CaAg6 (space group I4/mmm)
functional: phonons alone in PBEsol, at 300 K
electron mean free path λ (300 K): 21.6 nm

Ni3GaTe2 (nickel gallium telluride) (space group P6_3/mmc)
functional: phonons alone in PBEsol, at 300 K
electron mean free path λ (300 K): 6.7 nm

LaSc2O4 (lanthanum scandium oxide) (space group Cmcm)
functional: phonons alone in r²SCAN, at 300 K
electron mean free path λ (300 K): 5.6 nm

LuCo2Si2 (lutetium cobalt silicide) (space group I4/mmm)
functional: phonons alone in PBEsol, at 300 K
electron mean free path λ (300 K): 10.9 nm

Sc3N2 (scandium nitride) (space group P-3m1)
functional: phonons alone in PBEsol, at 300 K
electron mean free path λ (300 K): 12.4 nm

TbVB4 (terbium vanadium boride) (space group Pbam)
functional: phonons alone in PBEsol, at 300 K
electron mean free path λ (300 K): 11.3 nm

AlB2-type VB2 (space group P6/mmm)
functional: phonons alone in PBEsol, at 300 K
electron mean free path λ (300 K): 10.1 nm

zirconium silicon selenide (ZrSiSe) (space group P4/nmm)
functional: phonons alone in PBEsol, at 300 K
electron mean free path λ (300 K): 24.1 nm

Y-Zn-Al compound Y2Zn15Al2 (space group R-3m)
functional: phonons alone in PBEsol, at 300 K
electron mean free path λ (300 K): 14.8 nm

Ca-Cu compound CaCu5 (space group P6/mmm)
functional: phonons alone in PBEsol, at 300 K
electron mean free path λ (300 K): 18.7 nm

Sc-Hf-Cu compound ScHfCu4 (space group P4/mmm)
functional: phonons alone in PBEsol, at 300 K
electron mean free path λ (300 K): 7.6 nm

HfTi3OsIr3Sb4 (space group R3m)
functional: phonons alone in r²SCAN, at 300 K
electron mean free path λ (300 K): 3.8 nm

V5Si3B (space group P6_3/mcm)
functional: phonons alone in r²SCAN, at 300 K
electron mean free path λ (300 K): 4.3 nm
electron-phonon resistivity ρe-ph at room temperature: 40.47 μΩ-cm

scandium monoselenide (ScSe) (space group P6_3/mmc)
functional: phonons alone in PBEsol, at 300 K
electron mean free path λ (300 K): 6.4 nm

K7LiTe (potassium lithium telluride) (space group P-6m2)
functional: phonons alone in PBEsol, at 300 K
electron mean free path λ (300 K): 24.1 nm

ZrNbC2 (zirconium niobium carbide) (space group P4/nmm)
functional: phonons alone in PBEsol, at 300 K
electron mean free path λ (300 K): 3.8 nm

Ru4Pd2Ag7Zn2Ge2Si (space group P4/mmm)
functional: phonons alone in PBEsol, at 300 K
electron mean free path λ (300 K): 20.7 nm

YBeSi (yttrium beryllium silicide) (space group P6_3/mmc)
functional: phonons alone in PBEsol, at 300 K
electron mean free path λ (300 K): 9.6 nm

Zr5Al2SiN (space group C2/m)
functional: phonons alone in PBEsol, at 300 K
electron mean free path λ (300 K): 1.6 nm

MgBeBN (space group P-3m1)
functional: phonons alone in PBEsol, at 300 K
electron mean free path λ (300 K): 8.1 nm

Mo2RuAl4B2 (molybdenum ruthenium aluminum boride) (space group Cmmm)
functional: phonons alone in PBEsol, at 300 K
electron mean free path λ (300 K): 9.6 nm

γ-CuBe
functional: phonons alone in PBEsol, at 300 K
electron mean free path λ (300 K): 16.2 nm

Rh8ZnGeSi2 (space group Pm)
functional: phonons alone in PBEsol, at 300 K
electron mean free path λ (300 K): 4.4 nm

Zr2B2N (space group R-3m)
functional: phonons alone in PBEsol, at 300 K
electron mean free path λ (300 K): 10.3 nm

diniobium carbide (Nb2C) (space group P-3m1)
functional: phonons alone in PBEsol, at 300 K
electron mean free path λ (300 K): 7.1 nm

Zr3Be2Ge2 (zirconium beryllium germanide) (space group Immm)
functional: phonons alone in PBEsol, at 300 K
electron mean free path λ (300 K): 9.8 nm

Sc2CuN (space group P4/mmm)
functional: phonons alone in PBEsol, at 300 K
electron mean free path λ (300 K): 8.4 nm

Hf3Ti2SnB8 (hafnium titanium tin boride) (space group P-6m2)
functional: phonons alone in PBEsol, at 300 K
electron mean free path λ (300 K): 26.2 nm

Rb4O (rubidium oxide) (space group Pbam)
functional: phonons alone in PBEsol, at 300 K
electron mean free path λ (300 K): 29.2 nm

Na2Ca2N (sodium calcium nitride) (space group P-3m1)
functional: phonons alone in PBEsol, at 300 K
electron mean free path λ (300 K): 26.4 nm

Sr-Cu-Al compound SrCuAl3 (space group I4mm)
functional: phonons alone in PBEsol, at 300 K
electron mean free path λ (300 K): 12.3 nm

CuPdTe2 (copper palladium telluride) (space group P-3m1)
functional: phonons alone in PBEsol, at 300 K
electron mean free path λ (300 K): 7.7 nm